| formula | symmetry | system | method | remark | result |
|---|---|---|---|---|---|
| MoWTe4 | - | sheet | PBE | - | formation energy -0.2 eV/atom |
| AlScY$_{6}$N$_{8}$ | C2/m, no. 12 | - | PBEsol | - | formation energy -1.7 eV/atom |
| Al$_{2}$NbCs$_{3}$Si$_{3}$ | P$\bar{6}$2m, no. 189 | - | PET-OMat-S (machine-learned potential) | without LO-TO splitting | highest zone-center phonon frequency 384 cm-1 |
| Cs$_{2}$Se | P6$_{3}$/mmc, no. 194 | - | GW (G₀W₀@PBEsol) | - | computed band gap 3.2 eV |
| Pb$_{2}$Si$_{6}$C$_{7}$Ge | P3m1, no. 156 | - | LDA | - | density of states within about 0.4 eV of the Fermi level 0.124 states/eV per atom |
| rock-salt ScSb | Fm-3m | - | PBEsol | - | density of states within about 0.2 eV of the Fermi level 0.185 states/eV per atom; mean Fermi velocity 6.826 10⁵ m/s |
| PtSb$_{2}$ | P$\bar{3}$m1, no. 164 | - | PBE | - | density of states within about 0.4 eV of the Fermi level 0.519 states/eV per atom |
| Ti$_{4}$HfN$_{5}$ | I4/m, no. 87 | biaxially strained by -4.5% in the (100) plane | GFN1-xTB (tight binding) | - | energy relative to the unstrained cell 51.85 meV/atom; mean in-plane stress, positive in tension -21.50 GPa |
| Ga3Al4PAs6 | Cm | +2% biaxial strain in the (100) plane | GFN1-xTB (tight binding) | - | volume 23 Å³/atom |
| SnMg$_{2}$SiN$_{4}$ | I$\bar{4}$, no. 82 | uniaxially strained by +1.6% along [001] | LDA | - | computed smallest direct gap 2.259 eV |
| GaTlTe$_{2}$ | - | 2D form | PBEsol | - | computed band gap 0.7 eV |
| zinc-blende InP | - | (001) in-plane biaxial strain of +1%, no out-of-plane cell relaxation | GFN1-xTB (tight binding) | - | energy relative to the unstrained cell 2.386 meV/atom; mean in-plane stress, positive in tension 1.395 GPa |